Within PBEsol, MgSc$_2$O (space group R3m, No. 160) is found to have an average DOS within approximately ±0.2 eV of the Fermi level of 0.752 states/eV per atom, a mean magnitude of the group velocity on the Fermi surface of 2.684 10⁵ m/s, a Voigt–Reuss–Hill shear modulus of 22.10 GPa, an isotropic Young's modulus in the Voigt–Reuss–Hill (VRH) scheme of 60.74 GPa, an elastic tensor component C$_{11}$ of 150.9 GPa and an elastic tensor component C$_{12}$ of 62.18 GPa.
Within LDA, a film, in (101) orientation, of Mg$_2$Pt$_4$Pd$_2$B (~9 Å thick ({111} of the parent cubic lattice), outermost Mg replaced by Ag) (remark: doubtful) is found to have an average DOS within approximately ±0.2 eV of the Fermi level of 0.659 states/eV per atom.
SrZn$_2$Sn$_2$ (space group P2$_1$/m, No. 11) was studied in PBEsol+D3(BJ), where its average DOS within approximately ±0.2 eV of the Fermi level equals 0.249 states/eV per atom.
the Y$_2$SnC (11$\bar{2}$0) surface (space group R$\bar{3}$m, No. 166) (3.6 Å thick) was studied in r2SCAN, where its average DOS within approximately ±0.2 eV of the Fermi level equals 0.437 states/eV per atom.
TaRu2Ge (space group I4/mmm) was studied in HSE06, where its average DOS within approximately ±0.2 eV of the Fermi level equals 0.269 states/eV per atom and its mean magnitude of the group velocity on the Fermi surface equals 6.521 10⁵ m/s.
The (110) surface of Ba3Au (space group Cmcm) (8.4 Å film) was studied in PBEsol, where its average DOS within approximately ±0.2 eV of the Fermi level equals 1.425 states/eV per atom.
Within r2SCAN, the TiCo$_8$ (101) surface (space group I4/mmm, No. 139) (9.5 Å thick) (remark: doubtful) is found to have an average DOS within approximately ±0.2 eV of the Fermi level of 0.717 states/eV per atom, a near-E$_F$ spin polarization of -62.06 % and a maximum atom-resolved spin moment of 2.030 Bohr magnetons.
Mg$_8$La (space group I4/mmm, No. 139) was studied in LDA, where its average DOS within approximately ±0.2 eV of the Fermi level equals 0.432 states/eV per atom.